{"compound": "orthorhombic Sn2CrSrF8", "space_group": "Pmmm", "method": "r2SCAN+U", "shortest Cr–F bond length [Å]": 2.07, "shortest Sn–F bond length [Å]": 2.27, "shortest Sr–F bond length [Å]": 2.48}
{"compound": "cubic PaCaF6", "space_group": "Fm-3m", "method": "DFT (r2SCAN)", "shortest Pa–F bond length [Å]": 2.20, "shortest Ca–F bond length [Å]": 2.25}
{"compound": "monoclinic CeLi2K2O4", "space_group": "C2/m", "method": "DFT (r2SCAN)", "shortest Li–O bond length [Å]": 1.94, "shortest Ce–O bond length [Å]": 2.24, "shortest K–O bond length [Å]": 2.83}
{"compound": "rhombohedral ordered Ta1.5Nb1.5Ir", "space_group": "R32", "method": "DFT (r2SCAN)", "shortest Ta–Nb bond length [Å]": 2.57, "shortest Ta–Ir bond length [Å]": 2.86}
{"compound": "rhombohedral SnPu3Li3S8", "space_group": "R-3m", "method": "DFT (r2SCAN)", "shortest Sn–S bond length [Å]": 2.60, "shortest Li–S bond length [Å]": 2.72, "shortest Pu–S bond length [Å]": 2.77}
{"compound": "monoclinic Bi2InLa6Te3", "space_group": "C2/m", "method": "r2SCAN+rVV10", "shortest La–In bond length [Å]": 3.21, "shortest La–Bi bond length [Å]": 3.25, "shortest La–Te bond length [Å]": 3.28}
{"compound": "triclinic C22H34I6N2Pd2", "space_group": "P-1", "method": "r2SCAN+rVV10", "shortest H–C bond length [Å]": 1.08, "shortest N–C bond length [Å]": 1.35, "shortest Pd–I bond length [Å]": 2.60}
{"compound": "C13H21Cl2Ir", "space_group": "P-1", "method": "r2SCAN+rVV10", "shortest C–H bond length [Å]": 1.09, "distance between nearest carbon atoms [Å]": 1.43, "shortest Ir–C bond length [Å]": 2.11, "shortest Ir–Cl bond length [Å]": 2.40}
{"compound": "CsAgMnTe2", "space_group": "Cmme", "method": "r2SCAN+rVV10", "shortest Ag–Te bond length [Å]": 2.63, "shortest Mn–Te bond length [Å]": 2.74, "shortest Cs–Te bond length [Å]": 3.87}
{"compound": "monoclinic In2Ag8Cu", "space_group": "C2/m", "method": "DFT (r2SCAN)", "shortest Cu–Ag bond length [Å]": 2.79, "distance between nearest silver atoms [Å]": 2.80, "shortest Ag–In bond length [Å]": 2.85}
{"compound": "CaCeN2", "space_group": "I41/amd", "method": "DFT (r2SCAN)", "shortest Ce–N bond length [Å]": 2.33, "shortest Ca–N bond length [Å]": 2.49}
{"compound": "triclinic Se2S", "space_group": "P1", "method": "r2SCAN+rVV10", "shortest Se–S bond length [Å]": 2.21}